r2SCAN run on Li7OsO6 (space group P1) finished: ΔE_hull = 2 meV per atom, atomisation energy per atom = 4.47 eV atom⁻¹, density = 4.54 g/cc, E_form (SOC) = -1.881 eV atom⁻¹
r2SCAN run on Sc2SnN (space group No. 166) finished: volume = 17.0 Å3/atom
r2SCAN+U+rVV10 run on HfVI6 (space group P-31m) finished: ΔE_hull = 1 meV per atom, density = 5.46 g/cc, E_form (SOC) = -0.913 eV atom⁻¹
r2SCAN run on Ho2Ni2Sn (space group No. 127) finished: main component Vzz of the EFG tensor at Ni = 8.06 ×10²¹ V/m², η of the EFG at Ni = 0.28, magnitude of CQ(Ni) = 31.6 MHz, highest Ni NQR frequency = 16.0 MHz, main component Vzz of the EFG tensor at Sn = 10.2 ×10²¹ V/m², η of the EFG at Sn = 0.00
r2SCAN run on Pd8In2P (space group No. 123) finished: volume-normalised absorption cross-section of a small spherical particle in water over 400–700 nm = 17 μm²/μm³, volume-normalised absorption cross-section of a small spherical particle in water over 700–1350 nm = 3.5 μm²/μm³
r2SCAN run on PbCuTe2O7 (space group No. 57) finished: electron effective mass along [001] = 0.98 m₀, electron m* (∥ a) = 1.2 m₀, electron mass parallel to the b-axis = 18 m₀
r2SCAN+rVV10 shifted to the HSE06 gap run on Sr4HfP4 (space group P-43n) finished: RI (long-wavelength limit) = 2.68, ion-clamped dielectric constant = 7.19, RI at 589 nm = 3.19, direct absorption onset at α = 1 μm⁻¹ = 2.26 eV, theoretical offset of the absorption onset above the band gap = 0.01 eV, direct absorption onset at α = 10 μm⁻¹ = 2.44 eV
r2SCAN run on LiAlAs2O7 (space group C2) finished: effective mass of electrons at an angle of 32° to the crystallographic c axis = 0.43 m₀, electron effective mass m* along a direction tilted 32° from the reciprocal axis a* = 0.50 m₀, electron mass parallel to the b-axis = 0.54 m₀
r2SCAN+rVV10 shifted to the HSE06 gap run on KPI4 (space group C2) finished: RI (long-wavelength limit) = 2.33, ion-clamped dielectric constant = 5.41, RI at 589 nm = 2.64, long-wavelength birefringence = 0.519, optical anisotropy Δn (589 nm) = 0.908, direct absorption onset at α = 1 μm⁻¹ = 2.61 eV
r2SCAN+rVV10 run on Sr6In2NF (space group No. 225) finished: formation energy = -1.15 eV atom⁻¹
r2SCAN+rVV10 run on PdO2 (space group R-3m) finished: theoretical direct band gap = 1.82 eV
r2SCAN run on Y2NiIr4Ge3 (space group No. 115) finished: main component Vzz of the EFG tensor at Y = 2.23 ×10²¹ V/m², η of the EFG at Y = 0.89, main component Vzz of the EFG tensor at Ni = -1.36 ×10²¹ V/m², η of the EFG at Ni = 0.00, magnitude of CQ(Ni) = 5.32 MHz, highest Ni NQR frequency = 2.66 MHz